Simulation summary

crystal & symmetry & case & experiment & theory & remark & result \\
\hline
SrSnS$_3$ & #63 & - & - & DFT-PBEsol & - & calculated widest gap near the Fermi level 0.203 eV; calculated gap between filled and empty levels 0.203 eV \\
MgPbSe$_2$ & #12 & - & - & HSE12 & - & calculated band gap 1.68 eV \\
NbRu$_2$Fe & #123 & (110) surface plane, 4.4 Å thin film & - & SevenNet-l3i5 (machine-learned potential) & - & surface energy 1.75 J/m² \\
AlNbC$_2$ & #166 & (11$\bar{2}$0) surface plane, 9.3 Å thin film & - & vdW-DF-cx & - & calculated band gap 0.00 eV \\
Pt$_2$CuIn & #139 & (100) surface plane, 8.1 Å thin film & - & DFT-PBEsol & - & density of states within about 0.2 eV of the Fermi level 0.439 states/eV per atom \\
Zr$_2$TiO$_6$ & #136 & - & - & DFT-HSE06 & - & calculated band gap 4.24 eV \\
Mg$_4$ZrAg$_5$ & #123 & (101) surface plane, 12.4 Å thin film & - & DFT-HSE06 & doubtful: it includes the strain energy of another functional's geometry & surface energy 1.13 J/m² \\
Ta2Mo2C3 & P-1 & neutral Mo vacancy, 28-atom cell & - & DFT-r2SCAN & - & density of states within about 0.4 eV of the Fermi level 0.380 states/eV per atom \\
CaAuGa & - & slab model of the (100) surface, ~8 Å thick, indexed on the ordered crystal's axes & - & DFT-HSE06 & - & density of states within about 0.2 eV of the Fermi level 0.482 states/eV per atom \\
TaW$_6$Al & #123 & Si atom occupying an Al lattice site, 1-in-4 replacement & - & DFT-HSE06 & - & density of states within about 0.4 eV of the Fermi level 0.537 states/eV per atom \\
Co$_2$NiCu & #156 & (11$\bar{2}$0) surface plane, 6.2 Å thin film & - & DFT-PBEsol & - & net magnetic moment 1.01 μB per atom \\
YbNi$_4$Au & #216 & neutral Ni vacancy defect, 24-atom supercell, referenced to the pure elements & - & AM05 & doubtful: it includes the strain energy of another functional's geometry & formation energy 1.40 eV \\
Ti$_4$AlC$_2$S & #187 & (11$\bar{2}$0) surface plane, 4.7 Å thin film & - & HISS & doubtful: it includes the strain energy of another functional's geometry & surface energy 2.61 J/m² \\
Sc4Pd3Zn & P4/mmm & neutral Pd vacancy (next to 5 Pd, 8 Sc and 1 Zn), 32-atom cell, from the pure elements & - & DFT-r2SCAN & - & formation energy 2.46 eV \\
RuGaF$_6$ & #148 & neutral Cu interstitial defect, 32-site supercell & - & DFT-HSE06 & - & calculated widest gap near the Fermi level 0.986 eV; calculated gap between filled and empty levels 0.187 eV; net spin moment of the cell 3 μB; largest spin moment on one atom 0.699 μB \\
InAlSe$_2$ & #140 & - & - & DFT-r2SCAN & - & formation energy -0.85 eV per atom \\
Au$_8$CuSn$_2$ & #12 & - & - & SG4 & - & density of states within about 0.4 eV of the Fermi level 0.331 states/eV per atom \\
LaZnPO & #129 & (101) surface plane, 10.9 Å thin film & - & PET-OMAD-S (machine-learned potential) & - & surface energy 0.66 J/m² \\
ScPt$_2$In & #123 & (110) surface plane, 17.0 Å thin film & - & PET-MAD-S 1.6 (machine-learned potential) & - & surface energy 1.01 J/m² \\
AuGaSe$_2$ & #84 & - & - & DFT-PBEsol & - & calculated widest gap near the Fermi level 1.910 eV; calculated gap between filled and empty levels 1.910 eV \\
kesterite Cu$_2$ZnSnSe$_4$ & - & - & band gap 1.0 eV (direct) & M06-HF & doubtful & calculated widest gap near the Fermi level 6.150 eV \\
InAl$_3$AsSb$_3$ & #8 & (010) surface plane, 6.5 Å thin film & - & DFT-PBEsol & - & surface energy 0.59 J/m² \\
SiO$_2$ & #51 & - & SiO2 (phase not stated): band gap 9.0 eV (indirect) & PBEsol+D3 & - & calculated widest gap near the Fermi level 6.192 eV; calculated gap between filled and empty levels 6.192 eV \\
VMoAs4 & Cm & P substituting for As (next to 3 As, 2 Mo and 1 V), 1 in 24 & - & PET-MAD-S 1.6 (machine-learned potential) & - & substitution energy -0.32 eV \\